Simulation summary

DFT-PBEsol gives tetragonal Co$_{3}$Pt$_{2}$Cu$_{3}$ (P4mm, tetragonal) (under biaxial strain of -3% in the (001) plane) a lattice parameter along the a axis of 3.536 Å, a unit-cell edge length c of 7.535 Å, a D$_{calc}$ of 13.36 g/cc, a mean nearest-neighbour distance of 2.481 Å, a minimum first-shell distance around Co of 2.448 Å and a longest Co bond length in the first coordination shell of 2.685 Å.